CuGaSe2(101) (I-42d) covered by CoGe2(110) (Cmce) by r2SCAN+rVV10 with HSE06 band edges (remark: this method failed a lab check: a barrier's change between two metals on one substrate) -> electron barrier 0.52 eV, hole barrier 0.85 eV
TiB2/3C-SiC(110) Schottky junction by r2SCAN with HSE06 band edges (remark: this method failed its lab check) -> electron barrier 0.81 eV, hole barrier 1.41 eV
Lu3Si5/N-terminated diamond(111) Schottky junction by r2SCAN with HSE06 band edges (remark: this method failed its lab check) -> electron barrier 1.53 eV, hole barrier 3.76 eV
TiSi/Si(110) Schottky junction, with segregated Bi by r2SCAN with HSE06 band edges (remark: this method failed its lab check) -> electron barrier 0.37 eV, hole barrier 0.75 eV
ScZn on InP(001) by r2SCAN with HSE06 band edges (remark: this method failed its lab check) -> electron barrier 0.16 eV, hole barrier 1.17 eV
SrCN2(01-12) (R-3m) covered by SrRuO3(100) (Pnma) by r2SCAN+rVV10 with HSE06 band edges (remark: this method failed a lab check: a barrier's change between two metals on one substrate) -> electron barrier 2.29 eV, hole barrier 2.12 eV
monolayer HfSe2 on PdTe2 by r2SCAN+rVV10 with HSE06 band edges (remark: this method failed a lab check: a barrier's change between two contacts, against spectra) -> electron barrier 0.275 eV, hole barrier 0.861 eV
a-Hf0.9Lu0.1O1.95/1L-MoTe2 by r2SCAN with hybrid band edges (remark: a learned potential made the glass; this method failed its lab check) -> electron barrier 1.745 eV, hole barrier 3.071 eV
C49-TiSi2/Si(001) Schottky junction, with segregated Ca by r2SCAN with HSE06 band edges (remark: this method failed its lab check) -> electron barrier 0.11 eV, hole barrier 1.01 eV
ZrO2(001) (P42/nmc) covered by VNi3(001) (I4/mmm) by r2SCAN+rVV10 with HSE06 band edges (remark: this method failed a lab check: a barrier's change between two metals on one substrate) -> electron barrier 1.76 eV, hole barrier 3.93 eV
I4/mcm W5Si3(110) on Immm Li2PdO2(001) by r2SCAN+rVV10 with HSE06 band edges (remark: this method failed a lab check: a barrier's change between two metals on one substrate) -> electron barrier 1.34 eV, hole barrier 1.91 eV
TiNiSn(100) (F-43m) covered by Tb(10-10) (P63/mmc) by r2SCAN+rVV10 with HSE06 band edges (remark: this method failed a lab check: a barrier's change between two metals on one substrate; 4f levels left out) -> electron barrier -0.01 eV, hole barrier 0.61 eV
CdZnTe2(100) (P-4m2) [zincblende (110)] covered by NdGa2(10-12) (P6/mmm) by r2SCAN+rVV10 with HSE06 band edges (remark: this method failed a lab check: a barrier's change between two metals on one substrate; 4f levels left out) -> electron barrier 0.22 eV, hole barrier 1.31 eV
HfB2/InP(001) Schottky junction by r2SCAN with HSE06 band edges (remark: this method failed a lab check: a barrier's change between two contacts on one III–V crystal; this method failed a lab check: a barrier's change between two nitrides or other such compounds on Si or Ge) -> electron barrier 0.31 eV, hole barrier 1.03 eV
RbMnF3(110) (Pm-3m) covered by Nb(110) (Im-3m) by r2SCAN+rVV10 with HSE06 band edges (remark: this method failed a lab check: a barrier's change between two metals on one substrate) -> electron barrier 2.54 eV, hole barrier 2.95 eV
In4Sn3O12(001) (P-1) covered by LiPd(10-11) (P-6m2) by r2SCAN+rVV10 with HSE06 band edges (remark: this method failed a lab check: a barrier's change between two metals on one substrate) -> electron barrier -0.07 eV, hole barrier 2.85 eV
Hf(0001) on rock salt-type NaCl(110) by r2SCAN+rVV10 with HSE06 band edges -> electron barrier 1.33 eV
WO3(001) (P4/nmm) covered by CoPt(001) (P4/mmm) by r2SCAN+rVV10 with HSE06 band edges (remark: this method failed a lab check: a barrier's change between two metals on one substrate) -> electron barrier -0.97 eV, hole barrier 2.64 eV
chlorine on an interstitial interface site of a NiGe(212) film on Ge(001), 1.55×10¹⁴ per cm² by HSE06 (remark: another sort of site lies lower; an idealized interface; the same calculation in r2SCAN failed its lab check) -> electron barrier 0.46 eV, hole barrier 0.28 eV
Sn(100) on SnO2(101) (rutile structure) by r2SCAN+rVV10 with HSE06 band edges -> electron barrier -0.24 eV
Y5Ge3 on AlGaSb2(001) by r2SCAN with HSE06 band edges (remark: this method failed its lab check) -> electron barrier 0.24 eV, hole barrier 0.61 eV
YCu2 on GaN(10-10) by r2SCAN with HSE06 band edges (remark: this method failed its lab check) -> electron barrier 0.85 eV, hole barrier 2.31 eV
Pm-3m ZrRu(110) on Pm-3m LaAlO3(110) by r2SCAN+rVV10 with HSE06 band edges (remark: this method failed a lab check: a barrier's change between two metals on one substrate) -> electron barrier 0.78 eV, hole barrier 4.09 eV
Fm-3m Ca(111) on P63/mmc SrIn2P2(0001) by r2SCAN+rVV10 with HSE06 band edges (remark: this method failed a lab check: a barrier's change between two metals on one substrate) -> electron barrier 0.65 eV, hole barrier 0.35 eV